Computed values

LAK on r²SCAN geometries predicts that an O atom (bonded to 2 In, 1 Ga and 1 Zn; 3.57 Å from the defect) at interstitial H (charge +1; as a hydroxyl; nearest metals Ga at 2.4 Å, Ga at 2.7 Å, Zn at 2.7 Å, Ga at 2.8 Å and Ga at 3.2 Å) in amorphous form of InGaZnO₄ (remark: such values missed their lab check; a learned potential made the glass; includes a lasting rearrangement of the glass) has an electric quadrupole coupling constant C_Q of the O-17 nucleus of -2.80 MHz.
HSE06-D3(BJ)//r²SCAN+rVV10 gives the reaction O-GaMe2* + H → O-GaMe(CH2)* + H2 (hydrogen abstraction by a radical; following O-H* + GaMe3 → O-GaMe2* + CH4; the grafted Ga is bonded to one O and one OH of the surface) on α-cristobalite SiO2(101) with 4.9 single silanols per nm² (1.63 nm² cell) a theoretical thin-slab band gap including surface states before the reaction of 6.05 eV, an ε_HOMO of the starting slab relative to the vacuum level of -7.37 eV, a slab ε_LUMO referenced to the vacuum level (before reaction) of -1.32 eV, a theoretical electronic gap of the thin slab model with its surface states in the TS structure of 3.20 eV, a theoretical electronic gap of the thin slab model with its surface states following the reaction and release of any volatile product of 3.86 eV and a top of the slab's occupied states referenced to vacuum after the step once any gaseous product has left of -6.48 eV.